Simulation summary

compound & space group & case & functional & remark & surface energy γ [J m-2] \\
\hline
Y2C electride & R-3m & (10-11) surface, 9.1 Å film & MS-B86bl & doubtful: it includes the strain energy of another functional's geometry & 1.2 \\